Calculated properties

| crystal | symmetry | case | functional | remark | result |
|---|---|---|---|---|---|
| TeSe2 | #12 | (001) surface, terminated by a half-occupied layer of Te, with Se beneath, from the bulk band edges | r²SCAN+rVV10 | - | VBM depth below vacuum 4.7 eV |
| 2H-CuAlO2 | #194 | Cr_{Cu} | r²SCAN with HSE06 band edges | - | number of unpaired electrons in the +1 charge state 4; number of unpaired electrons in the 0 charge state 5; number of unpaired electrons in the -1 charge state 4 |
| CaCuAs | #194 | Mg_{Cu} | HSE06 | - | (1+/0) thermodynamic transition level above the valence band edge 0.49 eV; (1+/0) thermodynamic transition level below the conduction band edge 0.02 eV |
| Ba2YCu5S6 | C2/m | (100) surface, ending in Ba over S, from the bulk band edges | r2SCAN | - | VBM depth below vacuum 2.5 eV |
| Na2H4Te2O7 | #2 | (101) surface, TeO-terminated, with O beneath, from the bulk band edges | HSE06 | - | E_vac − E_CBM 1.8 eV |
| ZnTe | - | Ar hopping between interstitial positions, zinc-blende, charge state 0 | RPA+ on r²SCAN's orbitals | this method missed its lab check | three-dimensional diffusion barrier 0.97 eV |
| Ag2ZnSnS4 | #121 | N_{S} | r²SCAN with HSE06 band edges | - | number of unpaired electrons in the 0 charge state 1; number of unpaired electrons in the -1 charge state 0.00 |
| SrO2 | #62 | (100) surface, SrO2-terminated, with SrO2 beneath | r2SCAN | - | surface energy 0.7 J m-2 |
| wurtzite AlN | - | (Ge_{Al} + C_{N}) complex | HSE06 | - | (1+/0) thermodynamic transition level above the valence band edge 0.90 eV; (1+/0) thermodynamic transition level below the conduction band edge 4.70 eV; (0/2−) thermodynamic transition level above the valence band edge 5.41 eV; (0/2−) thermodynamic transition level below the conduction band edge 0.19 eV |
| 4H-SiC | P63mc | O on C's site next to P on C's site | r2SCAN | - | metastable (3+/2+) thermodynamic transition level above the valence band edge 1.00 eV; metastable (2+/1+) thermodynamic transition level above the valence band edge 0.75 eV |
| C8H12Li2N2O13 | #11 | (010) surface, terminated by HO2 (out of C2HO2), with 2 H, 2 C (out of C2HO2), O, O, O, 2 C, 3 H, Li2O3N2, 3 H, 2 C, O, O, O and C2HO2 beneath, from the bulk band edges | r²SCAN+rVV10 | - | VBM depth below vacuum 8.4 eV |
| LiSi2N3 | #36 | - | r²SCAN with HSE06 band edges | - | p-type pinning level above the valence band edge 0.77 eV; n-type doping limit below the CBM 1.74 eV |